compound & system & functional & remark & result \\
\hline
the gas-phase dissociation ZrOCl⁻ → ZrO + Cl⁻ & - & ωB97M-V//ωB97X-D3(BJ) & not checked against measurements; spin-contaminated; a ground state's spin is unsure & dissociation energy at 0 K 2.79 eV \\
gas-phase dissociative ionization e⁻ + Cr(acac) → Cr⁺ + acac + 2 e⁻ & acac: acetylacetonato & r2SCAN-D4//ωB97X-D3(BJ) & not checked against measurements & thermochemical threshold energy at 0 K 10.72 eV \\